First-principles data

According to r2SCAN+rVV10, the rubidium cerium scandium sulfide Rb₃CeSc₂S₆ in C2/m has a magnetic moment of 0.08 μB per atom. At the r2SCAN level, Co3GeSb5 in P2/m shows a magnetic moment of 0.03 μB per atom. At the r2SCAN level, Sr2Mn2Cu15 in R-3m shows a magnetic moment of 0.00 μB per atom. At the r2SCAN+U level, Hg-1223 (Hg1223) shows a magnetic moment of 0.00 μB per atom.